DFT results

Within r2SCAN, Au3 F4 Ir1 O1 (P-3) is found to have a formation energy from the elements of -0.93 eV per atom.
intermetallic TiVMn2 (Fm-3m) was studied in r2SCAN, where its formation energy from the elements equals -0.16 eV per atom.
Sr2PtPI (R3m) was studied in r2SCAN+rVV10, where its formation energy from the elements equals -1.46 eV per atom.
Within r2SCAN+U, As1 Mn2 O5 (C2/c) is found to have a formation energy from the elements of -1.81 eV per atom.
intermetallic Cu2TaAl (Cm) was studied in r2SCAN, where its formation energy from the elements equals -0.22 eV per atom.
Sr2YAlO5 (strontium yttrium aluminum oxide) (P21/c) was studied in r2SCAN, where its formation energy from the elements equals -3.38 eV per atom.
Within r2SCAN+U, Mg2CrWO6 (magnesium chromium tungsten oxide) (P1) is found to have a formation energy from the elements of -2.54 eV per atom.
Ba2PdMoTe4 (barium palladium molybdenum telluride) (P1) was studied in r2SCAN, where its formation energy from the elements equals -1.17 eV per atom.
Within r2SCAN, BaWF8 (barium tungsten fluoride) (Pmmn) is found to have a formation energy from the elements of -3.33 eV per atom.
Within rev-vdW-DF2, Si8C3F22 (C2) is found to have a formation energy from the elements of -2.63 eV per atom.
Mn3FeV2F12 (manganese iron vanadium fluoride) (Cmm2) was studied in r2SCAN+U, where its formation energy from the elements equals -2.90 eV per atom.
Within r2SCAN+U, MgMn2MoO6 (magnesium manganese molybdenum oxide) (R-3) is found to have a formation energy from the elements of -2.22 eV per atom.
Within r2SCAN, Ti5Mn4 (I4/mmm) (no spin) is found to have a formation energy from the elements of -0.04 eV per atom.
intermetallic Ti3OsIr (P4mm) was studied in PBEsol, where its formation energy from the elements equals -0.70 eV per atom.
Experiment gives CrS (phase not stated) a formation enthalpy of -37.2 kcal/mol (298 K). Within r2SCAN, CrS (Cmcm) is found to have a formation energy from the elements of -0.82 eV per atom.
La2YRhO6 (P21/c) was studied in r2SCAN, where its formation energy from the elements equals -3.05 eV per atom.